First-principles data

Ni-Fe compound NiFe, (101)-oriented slab, ~10 Å thick ({111} of the parent cubic lattice), outermost Fe replaced by Al | PBE | density of states N(E) averaged over approximately E$_F$ ± 0.2 eV: 0.669 states/eV per atom | spin polarization P close to the Fermi level: -29.22 % | maximum atom-resolved spin moment: 2.624 μB